First-principles data

Crystal & Space group & Functional & Remark & Top optical phonon [cm-1] \\
\hline
TiWMoNi & F-43m & DFT (PBE) & without LO-TO splitting & 248 \\
rhombohedral CdHgZn3S5 & R3m, No. 160 & PET-OMat-S (machine-learned potential) & without LO-TO splitting & 321 \\